Computed values

Compound & Space group & Case & Functional & Remark & Result \\
\hline
clean α-Al$_2$O$_3$(0001) & - & C atom (bonded to H, C and N; C-C 1.37 Å, C-N 1.37 Å) of intact adsorbed pyrrole, θ = 0.73 nm⁻² & r2SCAN ΔSCF on r2SCAN+rVV10 geometries & not checked against measurements & core-level C 1s binding-energy shift (relative to C bonded to H, N and C in gaseous pyrrole) -0.03 eV; initial-state part of the C 1s shift (relative to C bonded to H, N and C in gaseous pyrrole) 0.92 eV; final-state (screening) part of the C 1s shift (relative to C bonded to H, N and C in gaseous pyrrole) -0.95 eV \\
adsorbate-free Mo (110) facet & - & C atom (in C12H11Mo; bonded to H and 2 C, and to 2 Mo of the surface) of reacted Mo(C6H6)2 (split into C12H11Mo (on Mo) and H (on Mo)), θ = 0.89 nm⁻² & PBEsol ΔSCF on r2SCAN+rVV10 geometries & not checked against measurements; other products may be lower & core-level C 1s binding-energy shift (relative to C bonded to H, 2 C and Mo in gaseous Mo(C6H6)2, after adding the adsorbate-free surface's work function) -0.76 eV \\
bare Cu(111) & - & C atom (in CH3; bonded to 3 H, and to 3 Cu of the surface) of reacted (3-dimethylaminopropyl)dimethylindium (split into C6H15InN (on Cu) and CH3 (on Cu)), coverage 1.14 per nm² & PBEsol ΔSCF on r2SCAN+rVV10 geometries & not checked against measurements; other products may be lower & core-level C 1s binding-energy shift (relative to C bonded to 3 H and In in gaseous InMe2(dmp), after adding the adsorbate-free surface's work function) -0.09 eV \\
clean CoSi$_2$(111) surface with Si–Co–Si trilayer termination & - & C atom (bonded to H, 2 C and Pt; one of 3 alike) of intact adsorbed Pt(MeCp)Me3, θ = 0.91 nm⁻² & r2SCAN ΔSCF on r2SCAN+rVV10 geometries & not checked against measurements & core-level C 1s binding-energy shift (relative to C bonded to H, 2 C and Pt in gaseous Pt(MeCp)Me3, 1.43, 1.43 and 2.33 Å from its heavy neighbours, after adding the adsorbate-free surface's work function) -0.08 eV; initial-state part of the C 1s shift (relative to C bonded to H, 2 C and Pt in gaseous Pt(MeCp)Me3, 1.43, 1.43 and 2.33 Å from its heavy neighbours, after adding the adsorbate-free surface's work function) 1.97 eV; final-state (screening) part of the C 1s shift (relative to C bonded to H, 2 C and Pt in gaseous Pt(MeCp)Me3, 1.43, 1.43 and 2.33 Å from its heavy neighbours, after adding the adsorbate-free surface's work function) -2.05 eV \\
adsorbate-free Al (111) facet & - & C atom (bonded to 2 H, O and C) of intact adsorbed EtOH, θ = 0.91 nm⁻² & r2SCAN ΔSCF on r2SCAN+rVV10 geometries & not checked against measurements; the hole is probably overscreened in this small cell & core-level C 1s binding-energy shift (relative to C bonded to 2 H, O and C in gaseous EtOH, after adding the adsorbate-free surface's work function) -0.86 eV; final-state (screening) part of the C 1s shift (relative to C bonded to 2 H, O and C in gaseous EtOH, after adding the adsorbate-free surface's work function) -2.49 eV \\
β-Si$_3$N$_4$(0001) slab terminated by 6.0 NH$_2$ and 6.0 NH per square nanometer of surface & - & C atom (bonded to 3 H and Al; one of 3 alike) of intact adsorbed AlMe3, θ = 0.67 nm⁻² & r2SCAN ΔSCF on r2SCAN+rVV10 geometries & not checked against measurements & core-level C 1s binding-energy shift (relative to C bonded to 3 H and Al in gaseous AlMe3) -2.54 eV; initial-state part of the C 1s shift (relative to C bonded to 3 H and Al in gaseous AlMe3) -1.53 eV; final-state (screening) part of the C 1s shift (relative to C bonded to 3 H and Al in gaseous AlMe3) -1.01 eV \\
amorphous InGaZnO4 with 6.9 OH per nm² & - & C atom (in a molecule with no bond to the surface; bonded to 3 H and Si; one of 6 alike) of intact adsorbed SiMe3(NHSiMe3), coverage 0.86 per nm² & HSE06 ΔSCF on r2SCAN+rVV10 geometries & not checked against measurements; one small patch, and a learned potential made the glass; the surface is metastable, as it has a lower form & core-level C 1s binding-energy shift (relative to C bonded to 3 H and Si in gaseous SiMe3(NHSiMe3)) -0.30 eV \\
4H-CSi & P6$_3$mc & ruthenium-on-silicon substitution (Ru$_{\mathrm{Si}}$), 4H polytype, charge 0, on the Si site with 4 C at 1.89 to 1.90 Å, atom: C with 3 Si at 1.88 Å and 1 Ru at 1.98 Å, 2.0 Å from the defect & r2SCAN ΔSCF & such values missed their lab check & core-level C 1s binding-energy shift (relative to the same site in the perfect crystal) 0.03 eV; core-level C 1s binding-energy shift (relative to the mean over C's sites in the perfect crystal) 0.06 eV; initial-state part of the C 1s shift (relative to the same site in the perfect crystal) 0.34 eV; final-state (screening) part of the C 1s shift (relative to the same site in the perfect crystal) -0.31 eV \\
(OH + H)/Si(100)-(2×1) (one pair per dimer, all OH on one side of the row) & - & C atom (in a molecule with no bond to the surface; bonded to H and 2 C; one of 5 alike) of intact adsorbed aniline, θ = 0.85 nm⁻² & r2SCAN ΔSCF on r2SCAN+rVV10 geometries & not checked against measurements & core-level C 1s binding-energy shift (relative to C bonded to H and 2 C in gaseous aniline, 1.39 and 1.40 Å from its heavy neighbours) -0.66 eV; initial-state part of the C 1s shift (relative to C bonded to H and 2 C in gaseous aniline, 1.39 and 1.40 Å from its heavy neighbours) 0.40 eV; final-state (screening) part of the C 1s shift (relative to C bonded to H and 2 C in gaseous aniline, 1.39 and 1.40 Å from its heavy neighbours) -1.06 eV \\
Ru(0001) with 1 ML of H in fcc sites & - & C atom (in C8H25N4Ti, which has no bond to the surface; bonded to 3 H and N; one of 8 alike) of reacted Ti(NMe2)4 (turned into C8H25N4Ti (with H from the slab, with no bond to the surface)), θ = 0.99 nm⁻² & r2SCAN ΔSCF on r2SCAN+rVV10 geometries & not checked against measurements; other products may be lower; the hole is probably overscreened in this small cell; a charge-transfer final state, so the main line may lie higher & core-level C 1s binding-energy shift (relative to C bonded to 3 H and N in gaseous Ti(NMe2)4, after adding the adsorbate-free surface's work function) 1.08 eV; final-state (screening) part of the C 1s shift (relative to C bonded to 3 H and N in gaseous Ti(NMe2)4, after adding the adsorbate-free surface's work function) -1.54 eV \\
bare C54-TiSi2(001) & - & C atom (in C4H10Ga; bonded to 2 H, C and Ga) of reacted GaEt3 (split into C4H10Ga (on Si and Ti) and C2H5 (on Si and Ti)), coverage 0.64 per nm² & RPBE ΔSCF on r2SCAN+rVV10 geometries & not checked against measurements; the thin slab distorts; the surface is metastable, as it has a lower form; other products may be lower & core-level C 1s binding-energy shift (relative to C bonded to 2 H, C and Ga in gaseous GaEt3, after adding the adsorbate-free surface's work function) -1.25 eV \\
amorphous HfO$_2$ bearing 6.7 OH groups per square nanometer & - & C atom (bonded to 2 H and 2 C; level with the adsorbate-free surface's top heavy atom) of intact adsorbed BuSH, θ = 0.84 nm⁻² & HSE06 ΔSCF on r2SCAN+rVV10 geometries & not checked against measurements; one small patch, and a learned potential made the glass & core-level C 1s binding-energy shift (relative to C bonded to 2 H and 2 C in gaseous BuSH, 1.52 and 1.53 Å from its heavy neighbours) -1.31 eV \\
pristine (010) facet of Pnma NiSi (smallest lattice constant b) & - & C atom (in C2H5; bonded to 3 H and C) of reacted AlEt3 (split into C4H10Al (on Ni) and C2H5 (on Si)), θ = 0.89 nm⁻² & r2SCAN ΔSCF on r2SCAN+rVV10 geometries & not checked against measurements; the thin slab distorts; the surface is metastable, as it has a lower form; other products may be lower & core-level C 1s binding-energy shift (relative to C bonded to 3 H and C in gaseous AlEt3, after adding the adsorbate-free surface's work function) -1.23 eV; initial-state part of the C 1s shift (relative to C bonded to 3 H and C in gaseous AlEt3, after adding the adsorbate-free surface's work function) 0.96 eV; final-state (screening) part of the C 1s shift (relative to C bonded to 3 H and C in gaseous AlEt3, after adding the adsorbate-free surface's work function) -2.19 eV \\
(101) surface of α-cristobalite SiO$_2$ with a single-silanol density of 4.9 nm⁻² & - & C atom (in C9H24N3Zr; bonded to 2 H, N and C; one of 3 alike) of the adsorbed product of the step O-H* + Zr(NEtMe)4 → O-Zr(NEtMe)3* + HNEtMe, θ = 0.61 nm⁻² & HSE06 ΔSCF on r2SCAN+rVV10 geometries & not checked against measurements; the product may have lower forms & core-level C 1s binding-energy shift (relative to C bonded to 2 H, N and C in gaseous Zr(NEtMe)4) 0.04 eV \\
Ir(111), with a quarter layer of O in fcc hollows (2×2) & - & C atom (in CH3; bonded to 3 H, and to Ir of the surface; one of 2 alike) of reacted InMe3 (split into CH3In (on Ir) and 2 × CH3 (on Ir)), coverage 0.98 per nm² & r2SCAN ΔSCF on r2SCAN+rVV10 geometries & not checked against measurements; other products may be lower & core-level C 1s binding-energy shift (relative to C bonded to 3 H and In in gaseous InMe3, after adding the adsorbate-free surface's work function) -0.86 eV; initial-state part of the C 1s shift (relative to C bonded to 3 H and In in gaseous InMe3, after adding the adsorbate-free surface's work function) 1.66 eV; final-state (screening) part of the C 1s shift (relative to C bonded to 3 H and In in gaseous InMe3, after adding the adsorbate-free surface's work function) -2.52 eV \\
GaN(0001) slab with a mixed top termination of 75% Ga–OH and 25% Ga–H$_2$O & - & C atom (in C3H9Si; bonded to 3 H and Si; one of 3 alike) of the adsorbed product of the step O-H* + SiMe3(NMe2) → O-SiMe3* + HNMe2, θ = 0.95 nm⁻² & r2SCAN ΔSCF on r2SCAN+rVV10 geometries & not checked against measurements; the slab has an unscreened polarization field; the surface is metastable, as it has a lower form; the product may have lower forms & core-level C 1s binding-energy shift (relative to C bonded to 3 H and Si in gaseous SiMe3(NMe2)) -0.93 eV; initial-state part of the C 1s shift (relative to C bonded to 3 H and Si in gaseous SiMe3(NMe2)) 0.11 eV; final-state (screening) part of the C 1s shift (relative to C bonded to 3 H and Si in gaseous SiMe3(NMe2)) -1.04 eV \\
model 2 of SiO$_2$ on polar 4H-SiC surfaces & - & C atom (bonded to 1 H at 1.08 Å and 3 Si at 2.00 to 2.01 Å; 0.5 Å into the amorphous SiO2 from the interface at the Si face (0001) of 4H-SiC) in a stack & HSE06 ΔSCF & atoms' shifts narrowly missed their lab check; one small model of the interface; includes this model's interface dipole & core-level C 1s binding-energy shift (relative to the mean line inside the 4H-SiC) 0.41 eV \\
zinc-blende BN & - & hydrogen–carbon complex (H$_{\mathrm{i}}$–C$_{\mathrm{B}}$), charge 0, atom: C with 1 H at 1.08 Å and 3 N at 1.48 Å, part of the defect & PBEsol ΔSCF on r2SCAN geometries & such values missed their lab check & core-level C 1s binding-energy shift (relative to C on N's site at charge -1) 5.25 eV \\
adsorbate-free W (110) facet & - & C atom (bonded to H, N and C, and to W of the surface; one of 2 alike) of intact adsorbed pyrrole, θ = 0.88 nm⁻² & RPBE ΔSCF on r2SCAN+rVV10 geometries & not checked against measurements & core-level C 1s binding-energy shift (relative to C bonded to H, N and C in gaseous pyrrole, after adding the adsorbate-free surface's work function) -1.17 eV \\
clean RuAl(110) slab & - & C atom (in CO; bonded to O, and to Ru of the surface) of reacted COS (split into CO (on Ru) and S (on Al and Ru)), θ = 1.00 nm⁻² & RPBE ΔSCF on r2SCAN+rVV10 geometries & not checked against measurements; other products may be lower & core-level C 1s binding-energy shift (relative to C bonded to O and S in gaseous COS, after adding the adsorbate-free surface's work function) -4.93 eV \\
monoclinic ZrO$_2$($\bar{1}$11) hydroxylated to 4.5 bridged OH groups/nm² & - & C atom (in CHO2; bonded to H and 2 O) of reacted HCOOH (split into CHO2 (on Zr) and H (on O)), θ = 0.75 nm⁻² & HSE06 ΔSCF on r2SCAN+rVV10 geometries & not checked against measurements; other products may be lower; less sure, as electrons probably drifted into a level that the hole pulls down & core-level C 1s binding-energy shift (relative to C bonded to H and 2 O in gaseous HCOOH) -1.98 eV \\
adsorbate-free Co (0001) facet & - & C atom (in C3H7ClSi; bonded to 2 H and 2 C) of reacted Si(nPr)Cl3 (split into C3H7ClSi (on Co) and 2 × Cl (on Co)), θ = 1.19 nm⁻² & RPBE ΔSCF on r2SCAN+rVV10 geometries & not checked against measurements; other products may be lower; the hole is probably overscreened in this small cell; a charge-transfer final state, so the main line may lie higher & core-level C 1s binding-energy shift (relative to C bonded to 2 H and 2 C in gaseous Si(nPr)Cl3, after adding the adsorbate-free surface's work function) -1.34 eV \\
bare cubic TaN(100), distorted & - & C atom (in C4F2; bonded to F and C, and to N of the surface) of reacted hexafluorobutadiene (split into C4F2 (on N and Ta) and 4 × F (on Ta)), coverage 0.65 per nm² & RPBE ΔSCF on r2SCAN+rVV10 geometries & not checked against measurements; the thin slab distorts; the surface is metastable, as it has a lower form; the slab is probably too thin, so it may be 0.4 eV off; other products may be lower & core-level C 1s binding-energy shift (relative to C bonded to 2 F and C in gaseous C4F6, after adding the adsorbate-free surface's work function) -5.97 eV \\
hydroxylated anatase TiO$_2$(001) surface (4.7 terminal OH/nm²) & - & C atom (in C2F3O2; bonded to 2 O and C) of the adsorbed product of the step OH* + CF3COOH → O2CCF3* + H2O, θ = 0.78 nm⁻² & PBEsol ΔSCF on r2SCAN+rVV10 geometries & not checked against measurements; the real surface's full reconstruction is left out; the product may have lower forms; less sure, as electrons probably drifted into a level that the hole pulls down & core-level C 1s binding-energy shift (relative to C bonded to 2 O and C in gaseous CF3COOH) -1.90 eV \\
Si$_{0.5}$Ge$_{0.5}$(100) passivated with OH on the Si end and H on the Ge end of every dimer, switching sides from one dimer to the next in the row & - & C atom (in C5H8O2; bonded to O and 2 C) of reacted acetylacetone (enol) (inserted into a surface Ge-Si bond), θ = 0.82 nm⁻² & HSE06 ΔSCF on r2SCAN+rVV10 geometries & not checked against measurements; one random arrangement of the alloy; other products may be lower; less sure, as electrons probably drifted into a level that the hole pulls down & core-level C 1s binding-energy shift (relative to C bonded to O and 2 C in gaseous Hacac, 1.31, 1.38 and 1.49 Å from its heavy neighbours) -2.28 eV \\
clean (10$\bar{1}$0) surface of wurtzite ZnO & - & C atom (in C4H12HfN2; bonded to 3 H and N; C-N 1.47 Å; one of 3 alike) of the adsorbed product of the step Hf(NMe2)3* → Hf(NMe2)2* + NMe2* (earlier: Hf(NMe2)4 dissociates at its bond to NMe2), θ = 0.75 nm⁻² & HSE06 ΔSCF on r2SCAN+rVV10 geometries & not checked against measurements; the product may have lower forms & core-level C 1s binding-energy shift (relative to C bonded to 3 H and N in gaseous Hf(NMe2)4) -0.31 eV \\
AlN (0001) face with adsorbed fluorine (F/top-layer Al atomic ratio = 0.75) & - & C atom (in C2H6Al; bonded to 3 H and Al) of reacted AlMe2Cl (split into C2H6Al (on Al and F) and Cl (on Al)), θ = 1.00 nm⁻² & r2SCAN ΔSCF on r2SCAN+rVV10 geometries & not checked against measurements; the slab has an unscreened polarization field; other products may be lower & core-level C 1s binding-energy shift (relative to C bonded to 3 H and Al in gaseous AlMe2Cl) -0.25 eV; initial-state part of the C 1s shift (relative to C bonded to 3 H and Al in gaseous AlMe2Cl) 0.48 eV; final-state (screening) part of the C 1s shift (relative to C bonded to 3 H and Al in gaseous AlMe2Cl) -0.73 eV \\
bare Pt(111) & - & C atom (in C2H6N; bonded to 3 H and N; one of 2 alike) of the adsorbed product of the step SiMe3(NMe2) → SiMe3* + NMe2*, coverage 0.94 per nm² & RPBE ΔSCF on r2SCAN+rVV10 geometries & not checked against measurements; the program warned about the relaxation's electronic state; the product may have lower forms & core-level C 1s binding-energy shift (relative to C bonded to 3 H and N in gaseous SiMe3(NMe2), after adding the adsorbate-free surface's work function) -0.76 eV \\
clean Ge(100)-p(2×2) surface with asymmetric dimers & - & C atom (in C2H6N; bonded to 3 H and N; one of 2 alike) of the adsorbed product of the step Hf(NMe2)4 → Hf(NMe2)3* + NMe2*, θ = 0.78 nm⁻² & PBEsol ΔSCF on r2SCAN+rVV10 geometries & not checked against measurements; the product may have lower forms & core-level C 1s binding-energy shift (relative to C bonded to 3 H and N in gaseous Hf(NMe2)4) -1.02 eV \\
adsorbate-free Rh (111) facet & - & C atom (bonded to 3 H and Si; one of 3 alike) of intact adsorbed SiMe3Cl, θ = 1.01 nm⁻² & r2SCAN ΔSCF on r2SCAN+rVV10 geometries & not checked against measurements; at best metastable, as a reacted form is lower; the hole is probably overscreened in this small cell & core-level C 1s binding-energy shift (relative to C bonded to 3 H and Si in gaseous SiMe3Cl, after adding the adsorbate-free surface's work function) -0.93 eV; final-state (screening) part of the C 1s shift (relative to C bonded to 3 H and Si in gaseous SiMe3Cl, after adding the adsorbate-free surface's work function) -2.04 eV \\